Calculated properties

r²SCAN with HSE06 band edges gives an Al_Zr center in tetragonal ZrO2 a zero-phonon energy for electron capture at a centre of charge 0 of 4.69 eV, a Franck-Condon shift d_FC for capture of an electron by a center of charge 0 of 1.79 eV, an average phonon energy for electron capture in charge state 0 of 51 meV, a lower limit of the Huang-Rhys parameter for electron capture at q = 0 of 35.2, a classical electron capture barrier ΔE_b (initial charge 0) of 1.18 eV and an emission peak energy for radiative electron capture in charge state 0 of 2.90 eV.
r²SCAN with HSE06 band edges predicts that a F_O center in bridgmanite (MgSiO3) (site 4c at 0.47 0.25 0.6) (remark: further charges may be stable) has a ZPL for capture of a valence-band hole (initial charge state -1) of 7.02 eV, a Franck-Condon shift d_FC for capture of a hole by a center of charge -1 of 2.14 eV, an average phonon energy ⟨ħω⟩ for hole trapping at a defect of charge -1 of 80 meV, a lower bound on the HR factor for hole capture at charge -1 of 26.6, a classical hole capture barrier from the configuration coordinate diagram (initial charge -1) of 2.78 eV and an emission maximum assuming radiative hole capture by a center of charge -1 of 4.88 eV.